{"compound": "bare (0001) β-Si₃N₄", "system": "C atom (bonded to 3 H and N; one of 4 alike) of intact adsorbed SiMe2(NMe2)2, surface concentration Γ = 0.67 nm⁻²", "method": "HSE06 ΔSCF on r²SCAN+rVV10 geometries", "remark": "its lab check passed, but had no case like this; the surface is metastable, as it has a lower form; at best metastable, as a reacted form is lower", "core-level C 1s binding energy (from the vacuum level of the adsorbate-free surface, calibrated to one measured line) [eV]": 291.25}
{"compound": "hydroxylated h-La₂O₃(0001) with 10.0 OH nm⁻²", "system": "C atom (in C2H3O2; bonded to 3 H and C) of reacted acetic acid (split into C2H3O2 (on La) and H (on O)), surface concentration Γ = 0.83 nm⁻²", "method": "r²SCAN ΔSCF on r²SCAN+rVV10 geometries", "remark": "its lab check passed, but had no case like this; one of several forms of this termination; the surface is metastable, as it has a lower form; other products may be lower; a little less sure, as it converged slowly", "core-level C 1s binding energy (from the vacuum level of the adsorbate-free surface, calibrated to one measured line) [eV]": 289.42}
{"compound": "α-quartz SiO₂(101̄0) bearing 7.6 vicinal Si-OH per nm²", "system": "C atom (bonded to 3 H and Al; C-Al 1.98 Å; one of 2 alike) of intact adsorbed AlMe3, surface concentration Γ = 0.76 nm⁻²", "method": "r²SCAN ΔSCF on r²SCAN+rVV10 geometries", "remark": "its lab check passed, but had no case like this", "core-level C 1s binding energy (from the vacuum level of the adsorbate-free surface, calibrated to one measured line) [eV]": 288.75}
{"compound": "fully NH-covered TiN(111), with NH on the N sites that continue the bulk lattice", "system": "C atom (in C4H10AlO; bonded to 3 H and C; one of 2 alike) of the adsorbed product of the step N-H* + AlMe2(OiPr) → N-AlMe(OiPr)* + CH4, surface concentration Γ = 1.08 nm⁻²", "method": "RPBE ΔSCF on r²SCAN+rVV10 geometries", "remark": "its lab check passed, but had no case like this; an idealized termination; the product may have lower forms; the hole is probably overscreened in this small cell", "core-level C 1s binding energy (from the Fermi level, calibrated to one measured line) [eV]": 285.85}
{"compound": "bare Ru(0001)", "system": "C atom (in C7H9; bonded to 2 H and 2 C) of the adsorbed product of the step Ru(EtCp)2 → Ru(EtCp)* + EtCp*, coverage 0.99 per nm²", "method": "RPBE ΔSCF on r²SCAN+rVV10 geometries", "remark": "its lab check passed, but had no case like this; the product may have lower forms", "core-level C 1s binding energy (from the Fermi level, calibrated to one measured line) [eV]": 285.09}
{"compound": "bare GaN(10-10)", "system": "C atom (bonded to 2 H and C, and to N of the surface) of intact adsorbed C2H4, coverage 1.01 per nm²", "method": "HSE06 ΔSCF on r²SCAN+rVV10 geometries", "remark": "its lab check passed, but had no case like this", "core-level C 1s binding energy (from the vacuum level of the adsorbate-free surface, calibrated to one measured line) [eV]": 290.24}
{"compound": "bare Cu(111)", "system": "C atom (bonded to 3 H and C; one of 4 alike) of intact adsorbed (di-sec-butylamino)silane, coverage 1.14 per nm²", "method": "RPBE ΔSCF on r²SCAN+rVV10 geometries", "remark": "its lab check passed, but had no case like this; the hole is probably overscreened in this small cell", "core-level C 1s binding energy (from the Fermi level, calibrated to one measured line) [eV]": 285.12}
{"compound": "hydroxylated m-ZrO₂(1̄11) at a bridging OH coverage of 4.5 nm⁻²", "system": "C atom (bonded to H and 3 F) of intact adsorbed CHF3, surface concentration Γ = 0.75 nm⁻²", "method": "PBEsol ΔSCF on r²SCAN+rVV10 geometries", "remark": "its lab check passed, but had no case like this; less sure, as electrons probably drifted into a level that the hole pulls down", "core-level C 1s binding energy (from the vacuum level of the adsorbate-free surface, calibrated to one measured line) [eV]": 297.27}